bixbyite In2O3 in Ia-3, Ga on In's site next to interstitial O, charge 0, on the In site with 6 O at 2.13 to 2.23 Å | DFT (r2SCAN) | Bader atomic charge at a single In site (distance to defect centre: 3.1 Å) 1.95 e | Bader atomic charge at a single In site (distance to defect centre: 3.2 Å) 1.98 e | average Bader charge of 2 In atoms 3.3 Å from the defect center 1.95 e | Bader atomic charge at a single In site (distance to defect centre: 3.4 Å) 1.94 e | Bader atomic charge at a single O site (distance to defect centre: 3.4 Å) -1.28 e | average Bader charge of 2 O atoms 3.7 Å from the defect center -1.29 e
bare amorphous InGaZnO4, surface In atom (bonded to 3 O, and to C of the adsorbate; 0.5 Å below the adsorbate-free surface's top heavy atom) beside reacted ZnEt2 (split into C2H5Zn (on O) and C2H5 (on In)), coverage 0.86 per nm² | r2SCAN on r2SCAN+rVV10 geometries (remark: one small patch, and a learned potential made the glass; other products may be lower) | Q$_{Bader}$ of In (ground state) 1.61 e | q$_{Bader}$(In) with the core hole (hole charge included) 2.01 e
zinc-blende InP in F$\bar{4}$3m, no. 216, Mg replacing In, charge -1, atom: In with 4 P at 2.53 to 2.57 Å, 4.1 Å from the defect | DFT (r2SCAN) | QTAIM atomic charge of In in the ground state 0.82 e | In Bader charge variation ΔQ with respect to the perfect lattice 0.00 e
1H-WSe$_{2}$ monolayer, free-standing, with one top-side Se point vacancy and one In atom, landing site for approach from below | r2SCAN+rVV10 | Q$_{B}$(In) 0.66 e | atomic moment of indium by Hirshfeld analysis 0.01 μ_B | total spin moment M$_{tot}$ 1 μ_B | closest In–Se distance 2.94 Å